Calculated properties

The etch step (*O)SiCl3 + HF(g) → *OH + SiCl3F(g) (HF breaking the last Si-O back bond; once the site has reacted with 2 HCl) on OH-functionalized amorphous SiO₂ at 4.1 OH/nm² (site: Si, initial bonds: O 1.61 Å, Cl 2.01 Å, Cl 2.03 Å, Cl 2.04 Å, bond broken: 1.61 Å, cell area: 1.45 nm²) was studied in rev-vdW-DF2//r2SCAN+rVV10 (remark: not checked against measurements; a better way to the gas may need less; one patch of a glass that a learned potential made; one site of one small amorphous model; the surface is metastable, as it has a lower form), where its desorption energy of the gaseous product equals 0.27 eV.
Within ωB97M-V//r2SCAN+rVV10, the reaction N-H* + HfCp(NMe2)3 → N-Hf(C5H5)(NMe2)2* + HNMe2 (first ligand exchange) on β-Si3N4(0001) with 6.0 NH2 and 6.0 NH per nm² (1.50 nm² cell) (remark: not checked against measurements; includes a rearrangement after desorption) is found to have a desorption energy of the gaseous product of -0.36 eV.
Within RPBE//r2SCAN+rVV10, the reaction H* + H* → H2(g) (recombinative desorption) at facing atoms of two dimer rows (Si-H and Si-H) on otherwise clean Si(001)-2×1 (2.36 nm² cell) (remark: not checked against measurements; a bare dimer is flat rather than buckled in some state; a state with two lone dangling bonds may have a lower, spin-polarized form; includes a rearrangement after desorption; its electronic state is in doubt) is found to have a desorption energy of the gaseous product of -0.63 eV.
The etch step *RuF3 + *F → RuF4(g) (the Ru is an adatom, and takes F from the terrace) on Ru(0001) bearing 8.9 terrace F per nm² (lateral cell area of 1.01 nm²) was studied in r2SCAN+rVV10 (remark: not checked against measurements; the open-shell product is less sure; the path was followed in a higher electronic state), where its desorption energy of the gaseous product equals 3.48 eV.
Within r2SCAN+rVV10, the reaction H* + H* → H2(g) (recombinative desorption) at two neighbouring atoms of a step's edge (Si-H and Ge-H) on hydrogen-terminated Si(001)-2×1 surface with SB steps in the non-rebonded configuration (4.73 nm² slab cell) (remark: not checked against measurements; a state with two lone dangling bonds may have a lower, spin-polarized form; includes a rearrangement after desorption; its electronic state is in doubt) is found to have a desorption energy of the gaseous product of -0.19 eV.